DFT results

[PBE] Al4 Cu1 Nb1 Ru1 Ti1 (P4̄m2), (2,2) superlattice: density of states within about 0.4 eV of the Fermi energy = 0.647 states/eV per atom
[PBEsol] K1 La1 Sb1 (Imm2): density of states within about 0.4 eV of the Fermi energy = 0.658 states/eV per atom
[r²SCAN] Al1 La1 Lu1 O6 Y1 (R3), (2,2) superlattice: average volume per atom = 13.3 A^3/atom
[PBE+D3(BJ)] Se1 Te1 V1, sheet, 2L, θ = 0°, Se-over-hollow registry: a = 3.418 angstrom, average nearest-neighbor distance = 2.553 angstrom, z_max − z_min of the atomic positions = 9.765 angstrom, distance between the centres of the two layers = 6.420 angstrom
[GFN1-xTB (tight binding)] 3R-molybdenum diselenide (remark: doubtful: it relaxed to a cell whose proportions differ from the given one's by over 8%): average volume per atom = 20.2 A^3/atom
[revPBE] ScInN2 (P3m1), 2 + 2 superlattice: directional harmonic mean hole mass ⟨1/mh*⟩⁻¹ = 0.593 m_e
[LDA] hafnium disulphide, sheet: calculated bandgap = 1.01 eV
[LDA] tungsten disulphide, sheet, two monolayers in the same orientation, sulfur above tungsten (remark: doubtful): electron affinity (EA) = 4.16 eV